DFT results

Within DFT (r2SCAN), orthorhombic V3Rh4Zn (Pmma, No. 51) is found to have a zz component of the Zn electric-field-gradient tensor in its principal axis system of -1.43 ×10²¹ V/m², an EFG asymmetry parameter η at the Zn site of 0.12, an absolute value of eQV_zz/h at the zinc nucleus of 4.22 MHz and a max. NQR freq. (Zn) of 1.26 MHz.

Nb6CoAs2 (P-62m) was studied in DFT (r2SCAN), where its zz component of the Co electric-field-gradient tensor in its principal axis system equals -2.32 ×10²¹ V/m², its EFG asymmetry parameter η at the Co site equals 0.00, its absolute value of eQV_zz/h at the cobalt nucleus equals 23.5 MHz, its max. NQR freq. (Co) equals 5.04 MHz, its zz component of the As electric-field-gradient tensor in its principal axis system equals 1.42 ×10²¹ V/m² and its EFG asymmetry parameter η at the As site equals 0.00.

Within DFT (r2SCAN), tetragonal Hf5Ni2Ir (I4/mcm, No. 140) is found to have a zz component of the Ni electric-field-gradient tensor in its principal axis system of 5.58 ×10²¹ V/m², an EFG asymmetry parameter η at the Ni site of 0.85, an absolute value of eQV_zz/h at the nickel nucleus of 21.9 MHz and a max. NQR freq. (Ni) of 12.2 MHz.

monoclinic Au8In3Ge2 (C2/m, No. 12) was studied in DFT (r2SCAN), where its zz component of the Ge electric-field-gradient tensor in its principal axis system equals 13.0 ×10²¹ V/m², its EFG asymmetry parameter η at the Ge site equals 0.23, its absolute value of eQV_zz/h at the germanium nucleus equals 61.7 MHz and its max. NQR freq. (Ge) equals 10.2 MHz.